First-principles data

DFT (PBEsol) gives Mn at the Σ13 (510)[001] symmetric tilt grain boundary in bcc Mo (1.32 solute atoms per nm²) (remark: the same calculation in r2SCAN missed its lab check) a segregation energy from its most stable site in bulk Mo (negative if bound) (most stable site) of -0.71 eV.